Computed values

formula, system, method, remark, result
"amorphous HfO2 with 6.7 OH per nm², then modified (OH replaced by Cl: 1.7 per nm²)", "recoil ejection of Cl from the surface, kick along the outward normal to the Cl atom, which has 2 Cl-Hf bonds to the surface and lies 2.32 Å below the highest atom, 1.19 nm² cell at 0 K", HSE06 on r²SCAN geometries, not checked against measurements; a learned potential made the glass, frozen-atom removal energy (to take neutral Cl far away with every atom frozen) 5.65 eV
"OH-terminated a-InGaZnO4, reconstructed, with 0.9 Br/nm² substituted for OH", "recoil ejection of Br from the surface, topmost Br, bonded to 1 surface In atom, initial velocity along the outward normal, 1.16 nm² supercell, T = 0 K", DFT-r2SCAN, not checked against measurements; a learned potential made the glass, frozen-atom removal energy (to take neutral Br far away with every atom frozen) 3.87 eV
rearranged form of bare monoclinic ZrO2(001), "recoil ejection of Zr from the surface, kick along the outward normal to the Zr atom, which has 5 Zr-O bonds to the surface and lies 0.92 Å below the highest atom, 1.07 nm² cell at 0 K", PBEsol on r²SCAN geometries, not checked against measurements; the free atom's calculated spin isn't the real one's, frozen-atom removal energy (to take neutral Zr far away with every atom frozen) 22.93 eV
"α-cristobalite SiO2(101) with 4.9 single silanols per nm², then modified (added HCl: 4.9 per nm²)", "recoil ejection of HCl from the surface, kick along the outward normal to the group HCl as a whole, which has no covalent bonds to the surface and whose H lies 0.34 Å below the highest atom, 1.63 nm² cell at 0 K", HSE06 on r²SCAN geometries, not checked against measurements, frozen-atom removal energy (to take neutral HCl far away with every atom frozen) 0.53 eV